Relaxed structures from a DFT study of Sn(NMe2)4 adsorbed on bare θ-TaN(0001), ending in Ta

They can include metastable forms and reference structures, such as a clean host or a free molecule. Learned potentials proposed many of the starting structures, and made any amorphous part.

A slab (C8H24N40SnTa48), relaxed in rev-vdW-DF2 with the first 36 atoms held:
121
Lattice="10.1844 0 0 -5.0922 8.8199 0 0 0 33.1122" pbc="T T F"
Ta 0 0 5.017
Ta 5.092 0 5.017
Ta 2.546 1.47 5.017
Ta 7.638 1.47 5.017
Ta 0 2.94 5.017
Ta 5.092 2.94 5.017
Ta -2.546 4.41 5.017
Ta 2.546 4.41 5.017
Ta 0 5.88 5.017
Ta 5.092 5.88 5.017
Ta -2.546 7.35 5.017
Ta 2.546 7.35 5.017
N 3.394 0 6.462
N 8.487 0 6.462
N 0.849 1.47 6.462
N 5.941 1.47 6.462
N -1.698 2.94 6.462
N 3.395 2.94 6.462
N 0.849 4.41 6.462
N 5.941 4.41 6.462
N -1.698 5.88 6.462
N 3.394 5.88 6.462
N -4.243 7.35 6.462
N 0.849 7.35 6.462
Ta 0 0 7.907
Ta 5.092 0 7.907
Ta 2.546 1.47 7.907
Ta 7.638 1.47 7.907
Ta 0 2.94 7.907
Ta 5.092 2.94 7.907
Ta -2.546 4.41 7.907
Ta 2.546 4.41 7.907
Ta 0 5.88 7.907
Ta 5.092 5.88 7.907
Ta -2.546 7.35 7.907
Ta 2.546 7.35 7.907
N 3.398 0.001 9.357
N 0.849 1.466 9.357
N 5.942 1.47 9.358
N 3.396 2.937 9.354
N 8.483 2.939 9.354
N 0.849 4.408 9.35
N 5.936 4.413 9.36
N -1.7 5.881 9.353
N 3.398 5.88 9.359
N 5.936 7.348 9.361
N 0.852 7.351 9.357
N 3.394 8.818 9.363
Ta 5.1 0.001 10.805
Ta 2.548 1.466 10.802
Ta 7.637 1.469 10.806
Ta -0.004 2.935 10.792
Ta 5.094 2.94 10.808
Ta 2.548 4.405 10.789
Ta 7.629 4.415 10.802
Ta -0.001 5.88 10.79
Ta 5.09 5.879 10.824
Ta 2.551 7.345 10.814
Ta -2.549 7.354 10.8
Ta 5.09 8.818 10.816
N 3.422 0.005 12.232
N 0.849 1.471 12.229
N 5.944 1.478 12.233
N 3.406 2.918 12.224
N 8.478 2.953 12.218
N 0.818 4.402 12.201
N 5.932 4.409 12.242
N -1.693 5.886 12.21
N 3.409 5.877 12.225
N 0.845 7.343 12.232
N 8.471 0.005 12.259
N 5.936 7.348 12.256
Ta 2.519 4.396 13.63
Ta 10.163 0.031 13.685
Ta 2.589 1.474 13.701
Ta 7.636 1.521 13.708
Ta 5.082 2.945 13.708
Ta -0.016 2.976 13.655
Ta -2.524 4.412 13.676
Ta -0.044 5.847 13.667
Ta 2.464 7.254 13.737
Ta -2.496 7.368 13.652
Ta 0.007 8.816 13.697
Ta 5.059 5.894 13.842
H -4.098 7.559 14.731
H 0.823 1.47 14.761
H 5.994 4.378 14.826
N 2.117 8.584 15.329
C 8.497 0.442 15.438
H 8.341 1.529 15.79
H 2.673 1.437 16.138
H 4.766 2.581 16.081
C 4.812 6.256 16.076
H 9.179 0.009 16.189
Sn 2.266 4.616 16.324
H -0.381 6.09 16.326
H 0.224 8.481 16.309
H 5.669 6.807 16.528
C 1.303 8.578 16.549
N 3.927 5.946 16.982
H 6.55 0.693 17.109
C 2.525 1.787 17.216
C 4.594 2.876 17.179
H -1.138 4.752 17.225
H 1.566 7.709 17.18
C -0.423 5.6 17.319
H 1.439 1.864 17.387
H 5.173 3.788 17.37
N 3.201 3.028 17.464
H 2.936 0.96 17.828
H 5.028 2.039 17.756
N 0.893 5.208 17.771
H -0.877 6.34 18.013
C 4.101 6.273 18.393
H 4.959 6.95 18.539
H 3.183 6.74 18.781
H 4.267 5.348 18.971
H 0.166 3.65 19.053
C 0.843 4.534 19.057
H 1.842 4.186 19.354
H 0.461 5.223 19.837

A slab (C8H24N40SnTa48), relaxed in vdW-DF2 with the first 36 atoms held:
121
Lattice="10.427 0 0 -5.2135 9.03 0 0 0 33.9009" pbc="T T F"
Ta 0 0 5.136
Ta 5.214 0 5.136
Ta 2.606 1.505 5.136
Ta 7.82 1.505 5.136
Ta 0 3.01 5.136
Ta 5.214 3.01 5.136
Ta -2.606 4.515 5.136
Ta 2.606 4.515 5.136
Ta 0 6.02 5.136
Ta 5.213 6.02 5.136
Ta -2.606 7.525 5.136
Ta 2.606 7.525 5.136
N 3.475 0 6.616
N 8.689 0 6.616
N 0.869 1.505 6.616
N 6.083 1.505 6.616
N -1.738 3.01 6.616
N 3.475 3.01 6.616
N 0.869 4.515 6.616
N 6.083 4.515 6.616
N -1.738 6.02 6.616
N 3.475 6.02 6.616
N -4.345 7.525 6.616
N 0.869 7.525 6.616
Ta 0 0 8.095
Ta 5.214 0 8.095
Ta 2.606 1.505 8.095
Ta 7.82 1.505 8.095
Ta 0 3.01 8.095
Ta 5.214 3.01 8.095
Ta -2.606 4.515 8.095
Ta 2.606 4.515 8.095
Ta 0 6.02 8.095
Ta 5.213 6.02 8.095
Ta -2.606 7.525 8.095
Ta 2.606 7.525 8.095
N 0.867 1.501 9.577
N 6.087 1.505 9.579
N 3.475 3.011 9.574
N 8.685 3.008 9.578
N 0.87 4.513 9.574
N 6.078 4.52 9.582
N -1.741 6.02 9.574
N 3.478 6.021 9.586
N 0.874 7.524 9.578
N 6.076 7.522 9.584
N -1.736 9.029 9.574
N 3.475 9.029 9.588
Ta 2.606 1.502 11.049
Ta -0.004 3.006 11.05
Ta 0.003 6.02 11.05
Ta 7.82 1.506 11.074
Ta 5.216 3.013 11.06
Ta 2.608 4.512 11.058
Ta 7.812 4.521 11.058
Ta 5.207 6.021 11.09
Ta -2.611 7.526 11.054
Ta 2.613 7.521 11.082
Ta 0.011 9.029 11.053
Ta 5.209 9.025 11.072
N 3.503 0.001 12.493
N 0.868 1.5 12.499
N 6.075 1.508 12.511
N -1.743 3.027 12.504
N 3.483 2.992 12.506
N 0.843 4.503 12.502
N 6.078 4.513 12.523
N -1.732 6.026 12.495
N 3.483 6.014 12.537
N 0.868 7.517 12.513
N 6.072 7.524 12.545
N 8.678 0.008 12.559
Ta 0.04 0.04 14.021
Ta 5.161 0.015 13.991
Ta 2.662 1.534 13.993
Ta 5.21 2.994 14.005
Ta -0.024 3.056 13.986
Ta -2.577 4.49 14
Ta 2.582 4.511 14.018
Ta -0.053 6.003 14
Ta -2.552 7.541 13.979
Ta 7.847 1.501 14.074
Ta 2.517 7.45 14.087
Ta 5.174 6.017 14.2
H 0.92 1.515 15.079
H 6.166 4.401 15.134
H -4.138 7.812 15.093
N 2.447 8.838 15.779
C 8.926 0.503 15.91
H 4.537 8.89 16.275
C 5.094 6.27 16.51
H 8.888 1.366 16.59
H -0.215 6.213 16.769
H 0.578 8.598 16.791
H 4.618 2.068 16.925
Sn 2.439 4.614 16.854
H 5.979 6.795 16.913
C 1.622 8.822 17.022
H 2.237 1.271 17.42
N 4.27 5.905 17.442
H 6.889 0.765 17.519
H 1.99 8.043 17.7
C -0.236 5.891 17.816
C 4.534 2.585 17.906
H 5.247 3.414 17.904
H -1.001 5.097 17.898
N 3.181 3.058 18.193
C 2.255 1.921 18.317
N 1.09 5.47 18.264
H -0.593 6.752 18.405
H 1.236 2.274 18.499
H 4.854 1.861 18.67
C 4.527 6.202 18.872
H 5.458 6.763 18.992
H 2.549 1.284 19.164
H 3.691 6.781 19.271
H 4.583 5.266 19.431
C 1.066 5.027 19.665
H 0.336 4.217 19.843
H 2.046 4.662 19.97
H 0.781 5.864 20.319
